Within r2SCAN+U+rVV10, Gd2Mo3O12 in C2/c is found to have a density of 5.74 g/cc and a signed distance to the hull of all other phases (positive above) of -29 meV/atom. When Gd2Mo3O12 (phase not stated) is measured, the density is 4.58 g/cm³ (single crystal). Pr₂VSbO₈ in I4̄m2, tetragonal was studied in r2SCAN (remark: 4f moments left out), where its net magnetic moment μ equals 0.00 μB/atom.